With HISS, we obtain for CaPb4Se4S in I4/m (remark: doubtful: it includes the strain energy of another functional's geometry) an energy relative to the composition-weighted average of CaPb$_{4}$S$_{5}$ and CaPb$_{4}$Se$_{5}$ in their I4/m forms of 3.203 meV/atom.